Crystal, Space group, Case, Functional, Remark, Result
polar o-ZrO₂ co-doped on the cation sublattice with Y (6.25%) and Nb (6.25%), -, "film orientation (001), biaxial strain -2%, alloy model: one Zr₂₈Y₂Nb₂O₆₄ SQS, domain state: single, tensor axes: 1 = long axis, 3 = P direction from the fluorite reference", r²SCAN, not checked against measurements, elastic constant C11 421 GPa; elastic constant C22 388 GPa; elastic constant C33 398 GPa; elastic constant C23 145 GPa; elastic constant C13 130 GPa; elastic constant C12 184 GPa
CNH adsorbed on the Si-terminated (112) surface of tetragonal WSi₂, -, -, rev-vdW-DF2, the surface itself rearranges, shortest bond from adsorbate C to surface Si 1.86 Å; shortest bond from adsorbate C to surface W 2.21 Å; shortest bond from adsorbate N to surface Si 1.91 Å; shortest bond from adsorbate N to surface W 2.25 Å; C-N bond length within the adsorbate 1.44 Å; N-H bond length within the adsorbate 1.03 Å
bare (1̄11) surface of monoclinic HfO₂, -, "surface Hf atom (bonded to 6 O and H; 0.9 Å below the adsorbate-free surface's top heavy atom) beside reacted B2H6 (rearranged), θ = 0.76 nm⁻²", HSE06 ΔSCF on r²SCAN+rVV10 geometries, "its lab check passed, but had no case like this; other products may be lower; less sure for a transition metal in a compound", core-level Hf 4f7/2 binding-energy shift (relative to the substrate's own line) 0.09 eV
non-crystalline SiO₂ with 4.1 surface OH groups per square nanometer, -, "tetrakis(dimethylamido)hafnium adsorbed on a full inhibitor layer of butanoic acid (bound by nPrCOOH + OH* → C4H7O2* + H2O; 3.4 per nm²), 1.45 nm² surface unit cell", r²SCAN+rVV10, one patch of a glass that a learned potential made; the slab has a lower form, shortest distance from the molecule's Hf to an inhibitor's H 3.13 Å; height of the precursor's Hf above the undisturbed layer's top heavy atom 0.0 Å; net Bader charge of the adsorbed molecule 0.04 e
Re(0001) bearing 1.0 terrace F per nm², -, "etch step *ReF2 + *F → ReF3(g) (the Re is an adatom, and takes F from the terrace), surface unit cell of 1.05 nm²", r²SCAN+rVV10, the open-shell product is less sure, zero-point correction to the reaction energy (to the separated products) -0.01 eV
wurtzite GaN, P63mc, "Sn on Ga's site next to a vacancy of N, net spin 1 μB at charge +1 and 0 μB at charge 0", HSE06, -, mass-weighted displacement ΔQ between the charge states (+1/0) 3.54 amu^½ Å; largest displacement of an atom between the charge states (+1/0) 0.23 Å
reaction AlH(Cp)* → Al(Cp)* + H* on Al/Ir-terminated IrAl(110), -, -, harmonic transition-state theory on r²SCAN+rVV10//rev-vdW-DF2, the same calculation in rev-vdW-DF2 missed its lab check on barriers; DFT didn't follow the whole path, "log10 of the forward rate constant in s⁻¹ (200 °C) 6.0; log10 of the forward rate constant in s⁻¹ (300 °C) 7.3; log10 of the forward rate constant in s⁻¹ (400 °C) 8.1; log10 of the backward rate constant in s⁻¹ (300 °C, per site at unit coverages) 2.0"
reaction chd* → cyclo[CH2CHCHCHCHCH]* + H* on Al-terminated γ-TiAl(110), -, "chd: 1,3-cyclohexadiene", harmonic transition-state theory on RPBE//rev-vdW-DF2, "the reactant is unbound in this method, so this means little", log10 of the forward rate constant in s⁻¹ (200 °C) 3.3; log10 of the forward rate constant in s⁻¹ (300 °C) 4.8; log10 of the forward rate constant in s⁻¹ (400 °C) 5.9
gaseous WOCl, -, "N₂ bath gas at 100 Pa, reactant at 10 Pa", unimolecular rate theory on ωB97M-V//PBE0-D3(BJ), this method missed its lab check on main-group rates; spin-orbit coupling is treated only roughly; a ground state's spin is unsure, log10 of an upper bound on the total one-step unimolecular decomposition rate in s⁻¹ (100 °C) -50.6; log10 of an upper bound on the total one-step unimolecular decomposition rate in s⁻¹ (200 °C) -37.9; log10 of an upper bound on the total one-step unimolecular decomposition rate in s⁻¹ (300 °C) -29.7; log10 of an upper bound on the total one-step unimolecular decomposition rate in s⁻¹ (400 °C) -23.9
single Ga atom adsorbed on bare Si(100) in the p(2×2) asymmetric-dimer reconstruction, -, -, rev-vdW-DF2, the same calculation in r2SCAN+rVV10 missed its lab check on barriers; a lower route may have been missed, hopping diffusion barrier in the easiest direction 0.405 eV; hopping diffusion barrier in the second easiest direction 0.430 eV
the gas-phase dissociative electron attachment e⁻ + Hf(SH)2 → Hf(SH) + SH⁻, -, -, CCSD(T)//ωB97X-D3(BJ), not checked against measurements, thermochemical threshold energy at 0 K 1.86 eV
Ti2Ga3, P4/m, r2SCAN structure, r²SCAN + Boltzmann transport with a constant mean free path, not checked against measurements, "transverse orbital magnetoresistance Δρ/ρ (averaged over three axes, with field times mean free path at 100 T nm) 2.0 %; transverse orbital magnetoresistance Δρ/ρ (averaged over three axes, with field times mean free path at 1000 T nm) 56 %; longitudinal orbital magnetoresistance Δρ/ρ (averaged over three axes, with field times mean free path at 100 T nm) 0.71 %; longitudinal orbital magnetoresistance Δρ/ρ (averaged over three axes, with field times mean free path at 1000 T nm) 18 %"
glassy InGaZnO₄, -, "O atom (neighbours Ga at 1.89 Å (which has 4 O), Ga at 1.91 Å (4 O), Zn at 2.08 Å (4 O), Zn at 2.14 Å (4 O); 2.8 Å from the defect) at an O vacancy (charge 0; the missing O was bonded to 2 Ga and 1 Zn; nearest metals Ga at 1.3 Å, Zn at 1.9 Å, Ga at 2.5 Å, Ga at 3.1 Å and Zn at 3.4 Å)", r²SCAN, such values missed their lab check; a learned potential made the glass, quadrupole coupling C_Q of ¹⁷O 4.13 MHz; field-gradient asymmetry η 0.41
Ni2Ge, P63/mmc, r2SCAN structure, PBEsol + Boltzmann transport with a constant mean free path, not checked against measurements; the lattice has imaginary phonons at 295 K in one or more functionals, "transverse orbital magnetoresistance Δρ/ρ (averaged over three axes, with field times mean free path at 100 T nm) 0.72 %; transverse orbital magnetoresistance Δρ/ρ (averaged over three axes, with field times mean free path at 1000 T nm) 20 %; longitudinal orbital magnetoresistance Δρ/ρ (averaged over three axes, with field times mean free path at 100 T nm) 0.45 %; longitudinal orbital magnetoresistance Δρ/ρ (averaged over three axes, with field times mean free path at 1000 T nm) 12 %"
amorphous InGaO_x (In/Ga = 1/2), -, "O atom (bonded to 2 In and 2 Ga; 3.16 Å from the defect) at interstitial H (charge -1; as H on metal; nearest metals In at 1.8 Å, Ga at 2.1 Å, Ga at 3.1 Å, Ga at 3.4 Å and Ga at 3.7 Å)", LAK on r²SCAN geometries, such values missed their lab check; a learned potential made the glass; usually not the lowest form at this charge, quadrupole coupling C_Q of ¹⁷O 2.54 MHz
blue gold (AuIn₂), -, -, LAK, not checked against measurements, ballistic conductance per area (across the (001) plane) 0.658 ×10¹⁵ S/m²; ballistic conductance per area (across the (110) plane) 0.643 ×10¹⁵ S/m²; ballistic conductance per area (across the (111) plane) 0.670 ×10¹⁵ S/m²; ballistic conductance per area (mean over all planes) 0.657 ×10¹⁵ S/m²